Calculated properties

We ran GGA-PBE on orthorhombic AgSbO2 in Pmc21 and found that its directional harmonic mean hole mass ⟨1/m_h*⟩⁻¹ is 0.342 m_0.

We ran GGA-PBEsol on CuNi2O4 in Fd-3m and found that its volume per atom is 9 A^3/atom.

When SnGeSi2O8 in Immm is calculated with LAK, the volume per atom is 9 A^3/atom.

We ran rSCAN on InGaSTe in Pmn21 (+3% uniaxial strain along [100]) and found that its conduction-band effective mass is 0.25 m_0.

When orthorhombic GeHfO4 in Cmmm is calculated with GGA-PBE, the directional harmonic mean hole mass ⟨1/m_h*⟩⁻¹ is 1.756 m_0, the G_VRH is 110.2 GPa, the modulus of elasticity (Hill average) is 281.0 GPa, the Poisson's ratio (Voigt–Reuss–Hill average) is 0.274 and the polycrystalline longitudinal elastic wave velocity v_l is 6.767 km/s.

We ran HSE06 hybrid DFT on an ultrathin sheet of MoSeTe and found that its calculated VBM–CBM gap is 1.8 eV.

We ran B3PW91 on ZrSSe in P3m1 and found that its calculated E_g^dir is 2.333 eV.

When rhombohedral GeSi4C5 in R3m (cell parameters taken from SnSi4C5) is calculated with GFN1-xTB (tight binding), the directional harmonic mean hole mass ⟨1/m_h*⟩⁻¹ is 0.869 m_0.

When tetragonal PbSnSeTe in P4/mmm (under biaxial strain of +1.2% in the (001) plane) is calculated with GGA-PBE, the strain component in the direction normal to (001) is -0.174 %.

We ran GGA-PBE on trigonal CdMnS2 in P3m1 (remark: not the ground state) and found that its mass per unit volume is 3.988 g/cc, its mean nearest-neighbour (NN) spacing is 2.458 angstrom, its a-axis lattice constant is 4.096 angstrom, its length of lattice vector c is 6.636 angstrom and its mean distance d_avg of the 4 nearest atoms from the S site is 2.503 angstrom.

We ran DFT-LDA on cubic LiBiHf2O6 in Fm-3m (remark: doubtful) and found that its directional harmonic mean hole mass ⟨1/m_h*⟩⁻¹ is 1.652 m_0.

We ran HSE06@PBE on 4H-SiC (under biaxial strain of +1.6% in the (0001) plane) and found that its calculated VBM–CBM gap is 3.1 eV. Measurements on unstrained SiC (4H, P63mc) find a band gap of 3.26 eV (indirect).

When cubic Mo3Ga in Pm-3n (cell parameters taken from V3Ga) is calculated with WC, the density of states within about 0.2 eV of the Fermi energy is 0.388 states/eV per atom.

When orthorhombic W2CrO9 in Cmmm is calculated with SevenNet-0 (machine-learned potential), the volume per atom is 15 A^3/atom.

When Pb4SSeTe2 in P2/m is calculated with PET-MAD-S 1.6 (machine-learned potential), the ΔH_f is -0.6 eV atom⁻¹.

When cubic TiCr3N4 in Pm-3m is calculated with GGA-PBEsol (remark: not the ground state), the lowest q = 0 optical phonon frequency ν_opt (minus sign if imaginary) is 151.9 cm^-1.

When tetragonal Sn5S4Te in I4/m is calculated with DFT-LDA, the volume per atom is 25 A^3/atom.

We ran DFT-LDA on hexagonal CsMgBr3 in P63/mmc and found that its directional harmonic mean hole mass ⟨1/m_h*⟩⁻¹ is 1.048 m_0.

When triclinic LiGaMo2O8 in P-1 ((010) biaxial strain, ε_∥ = -3.6%, ε_⊥ = 0) is calculated with r2SCAN+SOC, the directional harmonic mean hole mass ⟨1/m_h*⟩⁻¹ is 4.743 m_0.

We ran GGA-PBEsol on rhombohedral Pb2ZrTiO6 in R3m and found that its volume per atom is 13 A^3/atom.

We ran GGA-PBE on tetragonal Tl2Cd2Cl3I3 in P-4m2 and found that its conduction-band effective mass is 0.40 m_0.

When orthorhombic Li2TiO3 in Immm is calculated with GGA-PBEsol (remark: without LO-TO splitting), the highest-frequency Γ mode without LO–TO splitting is 616 cm^-1.

When tetragonal BaRhAgAs2 in I-4m2 (under biaxial strain of +3% in the (001) plane) is calculated with SevenNet-l3i5 (machine-learned potential), the E_strain is 5.152 meV/atom and the mean in-plane stress (negative in compression) is 1.264 GPa.

When hexagonal InBN2 in P-6m2 (cell parameters taken from GaBN2) is calculated with WC, the density of states within about 0.2 eV of the Fermi energy is 0.317 states/eV per atom and the average band velocity magnitude at E_F is 3.024 10⁵ m/s.